Calculated properties

1. BaPd₂SnSb(100) (P4/nmm), 4.7 Å thick layer: hybrid DFT (HSE06) (remark: doubtful: it includes the strain energy of another functional's geometry) surface energy 0.7 J/m²
2. RhAl₈(101) (I4/mmm), 10.7 Å thick layer: DFT-PBEsol surface energy 1.2 J/m²
3. RaCa2As2 (P-3m1), (10-11) surface, 11.2 Å film: r²SCAN+SOC (remark: doubtful: it includes the strain energy of another functional's geometry) surface energy 0.5 J/m²
4. AgInSn(110) (F4̄3m), 4.7 Å thick layer: WC surface energy 0.7 J/m²
5. SrCaPtAu (F-43m), (110) surface, 7.6 Å film: DFT-PBEsol surface energy 0.7 J/m²
6. Na₃H₂I(010) (Immm), 9.4 Å thick layer: MACE-MPA-0 (machine-learned potential) surface energy 0.3 J/m²
7. ScRu₂CoGa₄(112̄0) (R3̄m), 8.5 Å thick layer: PET-OMat-S (machine-learned potential) surface energy 1.3 J/m²
8. Co₃Ni(111) (Pm3̄m), 6.0 Å thick layer: DFT (LDA) (remark: doubtful: it includes the strain energy of another functional's geometry) surface energy 3.1 J/m²